DFT results

[r2SCAN] substitutional Si_Hf in the a-HfO2-based stack between TiN(001) electrodes, O excess 5.2 nm⁻², 3.1 Å from the electrode's outer plane at interface 1, in the amorphous HfO2, at a site bonded to 1 N + 7 O, 8.6×10¹³ per cm² (remark: one site in one model; the defect moves or rebonds away from this site): Bader electron transfer from the defect to the electrode = -0.03, shortest interatomic distance from the Si atom to a bonded neighbor, O = 1.66 Å, QTAIM atomic charge of Si = 3.31 e